DFT results

Within DFT-r2SCAN, a Ga atom (bonded to 5 O; 2.90 Å from the defect) at an O vacancy holding two H (charge +2; as one H on metal and a hydroxyl; the missing O was bonded to 2 In and 2 Zn; nearest metals In at 2.0 Å, In at 2.2 Å, Zn at 2.2 Å, Zn at 2.3 Å and Ga at 3.4 Å) in low-density a-InGaZnO₄ (ρ = 5.24 g/cm³) (remark: not checked against measurements; a learned potential made the glass; without the cell's charged background, about 0.2 eV higher per unit of positive charge; with the core hole its sign may differ) is found to have an initial-state gallium 1s core-electron binding energy minus its mean value in the film without defects of 0.05 eV and an initial-state ΔBE(Ga 1s) vs. the same atom without the defect of 0.17 eV.